Simulation summary

LaPtSi₂ (Cmcm), axes c < a < b / DFT-r2SCAN / lattice parameter a: 4.362 Å / b-axis length: 16.914 Å / cell length c: 4.271 Å
interstitial hydrogen near the SiO₂-on-Si₀.₇₅Ge₀.₂₅(001) interface, Si₀.₇₅Ge₀.₂₅ strained to Si, 0.4 Å into the amorphous SiO2 from interface 1, bonded to 1 Si at charge +1, bonded to 1 Si at charge -1 / DFT-HSE06 (remark: one site in one model; includes a wider rearrangement of the stack; this method missed its lab check; includes rebonding) / ΔQ (+1/-1): 8.4 amu^½ Å
reaction Al(N(CH3)2)3Br* → Al(N(CH3)2)2Br* + N(CH3)2* on Al-terminated γ-TiAl(110) / harmonic transition-state theory on RPBE//rev-vdW-DF2 / log10 of the forward rate constant in s⁻¹ at 200 °C: 7.5 / log10 of the forward rate constant in s⁻¹ at 300 °C: 8.5 / log10 of the forward rate constant in s⁻¹ at 400 °C: 9.2 / log10(k_rev/s⁻¹) at 300 °C, per site at unit coverages: 1.4
reaction of NH₂OH, via its O atom, with the SiO₂ cluster model Si(OSiH₃)₂(OH)-OSiH₃ that breaks the Si–O bond in aqueous solution, 3 further explicit waters, etchant at 1 mol/L, associative path / ωB97M-V/SMD//B3LYP-D4 (remark: this method missed its lab check) / Gibbs free energy of association of the separated reactants into the reactant complex at 25 °C: 27.0 kJ/mol / activation free energy from the separated reactants to the first transition state (Si–O bond formation) at 25 °C: 41.3 kJ/mol / Gibbs free energy of the first intermediate (adduct) relative to the separated reactants at 25 °C: 31.5 kJ/mol / Gibbs free energy change from the separated reactants to the second intermediate, an adduct, at 25 °C: 88.7 kJ/mol / ΔG_PC relative to isolated reactants (T = 25 °C): 46.3 kJ/mol
fluorite CoSi2(211) with a flat, clean surface, primitive surface cell / r2SCAN + Boltzmann transport (remark: this method missed its lab check on pure metals) / complement of the specularity parameter, 1 - p (0 for specular scattering): 0.491 / ⟨Δρ·d⟩ per surface, average over current directions, thick film: 8.82 μΩ cm nm / excess resistivity × film thickness per surface, thick-film limit, for current flow along [011̄]: 5.78 μΩ cm nm / excess resistivity × film thickness per surface, thick-film limit, for current flow along [11̄1̄]: 11.87 μΩ cm nm / non-specularity 1 − p of electron scattering, unrelaxed geometry (0 if specular): 0.529 / surface-scattering contribution to the resistivity–thickness product per surface, thick-film limit, for fully diffuse scattering (p = 0): 17.97 μΩ cm nm
one Ir atom on free-standing monolayer h-BN with a four-atom hole (one N and its three neighbours) whose 6 rim atoms are replaced by O / rev-vdW-DF2 on r2SCAN+rVV10 geometries (remark: the same calculation in r2SCAN+rVV10 missed its lab check) / binding strength at the deepest site, measured from the isolated atom (positive if bound): 0.58 eV / energy at the top of the pass-through barrier, relative to the atom far from the sheet: 0.03 eV / ΔE_min (ref. adatom on pristine sheet): 0.42 eV / energy relative to an adatom on the pristine sheet at the transition state for passing through: 1.02 eV
gas-phase formation of Rh(CH₂CHCH₂)₂(OOH) and CH₃CHCH₂ from Rh(CH₂CHCH₂)₃ and H₂O₂ by protonolysis / PW6B95-D3(BJ)//ωB97X-D3(BJ) (remark: the same calculation in ωB97M-V missed its lab check on activation energies) / activation enthalpy ΔH‡ at 298 K for the singlet pathway from isolated reactants: 41.5 kJ/mol
α-quartz SiO2(0001) with 9.7 geminal silanols per nm², etch step (*O)Si(OH)3 + H2O(g) → *OH + Si(OH)4(g) (H2O breaking the last Si-O back bond, with a neighbouring group of the surface as the proton's relay; once the site has reacted with 1 H2O), 1.44 nm² cell / r2SCAN+rVV10 / ν_imag(TS) (lower bound): 319 1/cm